Simulation summary

The Zr-Y pair (ZrHf–YHf) in monoclinic HfO2 (charge +1, spin 1, about C1 symmetry, nucleus: O with 2 Hf at 2.10 to 2.12 Å, 1 Y at 2.25 Å and 1 O at 2.27 Å, 2.65 Å from the atom with the most spin) was studied in HSE06 hybrid DFT, where its ¹⁷O hyperfine coupling (Axx + Ayy + Azz)/3 equals -31.7 MHz, its anisotropic ¹⁷O hyperfine coupling constant b (A∥ = a + 2b) equals -38.6 MHz, its ¹⁷O quadrupolar coupling constant CQ equals -8.87 MHz, its EFG asymmetry parameter η equals 0.20, its integrated spin magnetization in the atom's Voronoi volume equals 0.493 electrons and its s-projected spin magnetization within the atom's PAW sphere equals 0.011 electrons.

Within PBEsol on HSE06 geometries, Au at an interstitial site (Au_i) in alpha-Al2O3 (charge 0, spin 1/2, about C1 symmetry, nucleus: O with 3 Al at 1.80 to 1.90 Å and 1 Au at 2.19 Å, 2.19 Å from the atom with the most spin) (remark: this charge is never the stable one) is found to have a ¹⁷O hyperfine coupling (Axx + Ayy + Azz)/3 of -120 MHz, an anisotropic ¹⁷O hyperfine coupling constant b (A∥ = a + 2b) of -20.3 MHz, a ¹⁷O quadrupolar coupling constant CQ of -1.60 MHz and an integrated spin magnetization in the atom's Voronoi volume of 0.126 electrons.

Within HSE06 hybrid DFT, the Si-Si pair (SiZr–SiZr) in monoclinic O2Zr [P21/c] (charge +1, spin 1/2, about C1 symmetry, nucleus: O with 4 Zr at 2.15 to 2.37 Å, 2.5 Å from the atom with the most spin) is found to have a ¹⁷O hyperfine coupling (Axx + Ayy + Azz)/3 of -14.3 MHz, an anisotropic ¹⁷O hyperfine coupling constant b (A∥ = a + 2b) of -7.00 MHz, a ¹⁷O quadrupolar coupling constant CQ of -0.84 MHz, an EFG asymmetry parameter η of 0.22, an integrated spin magnetization in the atom's Voronoi volume of 0.039 electrons and a s-projected spin magnetization within the atom's PAW sphere of 0.002 electrons.